Simulation summary

Formula; System; Functional; Remark; Bader charge of the reacting O atom at the transition state [e]; Bader charge of the reacting H atom at the transition state [e]; Bader charge of the reacting B atom at the transition state [e]; Bader charge of the reacting Cl atom at the transition state [e]
amorphous SiO₂ surface with an OH density of 4.1 nm⁻²; "reaction O-H* + (O)2BCl* → (O)3B* + HCl (later ligand exchange; following O-H* + BCl3 → O-BCl2* + HCl and then O-H* + O-BCl2* → (O)2BCl* + HCl; the grafted B is bonded to two O of the surface), cell cross-section 1.45 nm² parallel to the surface"; r²SCAN+rVV10; one patch of a glass that a learned potential made; -1.54; 0.56; 2.39; -0.62